Computed values

* TiCoNiAl [Pmmm]: MACE-MPA-0 (machine-learned potential) (remark: doubtful: it relaxed to a cell whose proportions differ from the given one's by over 8%; without LO-TO splitting) highest optical phonon frequency at Γ 332 1/cm
* Ru: PW91 (remark: without LO-TO splitting) highest optical phonon frequency at Γ 251 1/cm
* ZrSiC₂ [P3m1]: LDA (remark: without LO-TO splitting) highest optical phonon frequency at Γ 861 1/cm
* Pb₃ZrTi₂O₉ [Cmm2]: SevenNet-0 (machine-learned potential) (remark: without LO-TO splitting) highest optical phonon frequency at Γ 728 1/cm
* LaPd2As2 [I4/mmm]: LDA (remark: without LO-TO splitting) highest optical phonon frequency at Γ 245 1/cm
* Al6PAs3Sb2 [Pmm2]: PET-MAD-S 1.6+D3(BJ) (machine-learned potential) (remark: without LO-TO splitting) highest optical phonon frequency at Γ 427 1/cm
* SnPbGe₂ [P4̄m2]: GGA-PBE (remark: without LO-TO splitting) highest optical phonon frequency at Γ 199 1/cm
* hcp In [P6₃/mmc]: r²SCAN (remark: without LO-TO splitting) highest optical phonon frequency at Γ 115 1/cm